DFT results

1T-TiS2
functional: rev-vdW-DF2
density ρ: 3.30 g/cc
energy relative to competing phases: -18 meV atom⁻¹
Fermi-level density of states: 0.14 per eV per atom
lab value: density 3.24 g/cm³

Al3Sr2 [Fdd2]
functional: r²SCAN
average volume per atom: 28 A^3/atom

SnCaSe2 [R-3m], (10-11) facet
functional: r2SCAN+rVV10
γ_surf: 0.5 J/m^2

GaZn2Ba3 [C2/c], (130) facet
functional: r²SCAN
γ_surf: 0.5 J/m^2

Ba2Sb2O7 [Imma]
functional: r²SCAN
r2SCAN high-frequency relative permittivity: 3.97

Ni2CrB4 [Immm], (001) facet
functional: RPBE
adsorption energy of atomic hydrogen at the GGA-RPBE level: 0.01 eV

FeThAsN [P4/nmm]
functional: r²SCAN
density ρ: 8.63 g/cc
energy relative to competing phases: -95 meV atom⁻¹
crystal binding energy relative to isolated atoms: 5.82 eV/atom

Co4Fe [I4/m], Ag in dilute solid solution
functional: r²SCAN
dilute heat of solution of Ag: 1.52 eV
Ag solution enthalpy at saturation: 1.52 eV
change in crystal volume on incorporating a single silver impurity: 6.1 Å³

SnCd2Pm [P4/mmm]
functional: r²SCAN
bulk modulus B0: 62 GPa

Ga3AgAs2Te2 [P-4m2]
functional: r2SCAN+rVV10
computed Eg: 0.3 eV

BaB2S4 [Cc]
functional: r2SCAN+rVV10
bulk modulus B0: 36 GPa

Au4Cu3 [I4/mmm], (107) facet, slab: large
functional: r²SCAN
Ead of H using r²SCAN: -0.35 eV
ΔE_OOH* (r2SCAN): 2.971 eV
E_ads(H) − E_ads(OOH) (r²SCAN): -3.32 eV

chalcopyrite GaAgSe2
functional: derived from a search for surface states (r2SCAN+rVV10)
remark: may differ on a face or cut of like energy
bulk bandgap retention at the surface with a semilocal functional: 100 %

In12V3TcO28 [Imm2]
functional: r²SCAN
elastic shear modulus: 63 GPa
Young's modulus: 168 GPa

GaIrLa2 [Amm2], (111) facet
functional: r²SCAN
γ_surf: 0.9 J/m^2

ordered InTe0.5S0.5 [P-6m2]
functional: the study of doping limits (r2SCAN+rVV10, against HSE06's band edges)
p-type pinning energy relative to the VBM: -0.31 eV